Calculated properties

L10 AgAu (P4/mmm), (101) surface by RPBE -> RPBE-calculated sulfur adsorption energy ΔE_S* -0.17 eV